First-principles data

V₇Ge (No. 200)
functional: PET-OMat-S (machine-learned potential)
remark: without LO-TO splitting
highest zone-center phonon: 300 cm-1

Hg4Cu (I4/mmm)
functional: PET-OMat-S (machine-learned potential)
remark: without LO-TO splitting
highest zone-center phonon: 105 cm-1

Al₆P₂AsSb₃ (No. 156), (11-20)-plane biaxial strain: +3%
functional: PBEsol
remark: without LO-TO splitting
highest zone-center phonon: 395 cm-1

Pb2Cd2SSe3 (Pm)
functional: rev-vdW-DF2
remark: without LO-TO splitting
highest zone-center phonon: 181 cm-1

CdHg2Zn2S5 (I-4m2), on the lattice of CdHg2Zn2Se5
functional: r2SCAN
remark: without LO-TO splitting
highest zone-center phonon: 259 cm-1

Rb₂ZrCl₆ (No. 148), (11-20)-plane biaxial strain: +3.6%
functional: rVV10
remark: doubtful: the cell's symmetry or starting geometry may have kept it from a lower structure; without LO-TO splitting
highest zone-center phonon: 315 cm-1

Mg₄AgAl (No. 97)
functional: PBEsol
remark: without LO-TO splitting
highest zone-center phonon: 323 cm-1

B2 TiRh (Pm-3m)
functional: LDA
remark: without LO-TO splitting
highest zone-center phonon: 195 cm-1